According to PET-OMAD-S (machine-learned potential), ordered Ga₀.₅Al₀.₅N [P3m1] (+2% equibiaxial strain in (0001)) has an E_strain of 11.42 meV atom⁻¹ and an average in-plane stress (σxx + σyy)/2 (tensile > 0) of 8.105 GPa. According to DFT (PBE), ordered Sr₀.₅Ca₀.₅WS₃ [P4/mmm] has a formation energy per atom of -0.94 eV/atom.